Calculations on the HfTi$_{4}$N$_{4}$(31$\bar{2}$) surface in C2/m with the study of adsorption in HSE06+D4 (starting from r2SCAN's structures) yield an adsorption energy ΔE_H calculated with HSE06+D4 of -0.86 eV, a HSE06-D4 adsorption energy of OH of -1.626 eV and a HSE06-D4 adsorption energy of H relative to that of OH of 0.76 eV.

With r2SCAN+rVV10, we obtain for LaWBO$_{6}$ in P2$_{1}$ a modulus of rigidity of 41 GPa and a Young's modulus of elasticity of 110 GPa.

With r²SCAN, we obtain for the O$_{i}$ defect in Zr$_{6}$CoAl$_{2}$ in P$\bar{6}$2m a binding energy of an extra oxygen atom to the host lattice of 4.92 eV, a partial atomic volume of a single added O atom of 6.0 Å^3 and a change in total magnetization of the cell upon insertion of one O atom of -4.45 μ_B.

Calculations on Ti$_{6}$O in P$\bar{3}$1m with r²SCAN yield a volumetric mass density of 4.72 g/cm³, a ΔE vs. competing phases of 12 meV/atom, an atomization energy per atom of 5.28 eV/atom and a DOS at the Fermi level of 0.62 per eV per atom.

Calculations on NiTiTeO6 in P-31c with r2SCAN+U yield a bulk modulus B of 150 GPa.

Calculations on the (10-14) surface of CaMgS2 in R-3m with r²SCAN yield an ionisation energy of 5.3 eV.

With HSE06, we obtain for ScGa$_{3}$N$_{4}$ in Cm a theoretical min. direct gap of 3.46 eV, a volumetric mass density of 5.31 g/cm³ and a ΔE vs. competing phases of 133 meV/atom.

With r²SCAN, we obtain for WPd$_{7}$ in Fm$\bar{3}$m a volume of 15 Å3/atom.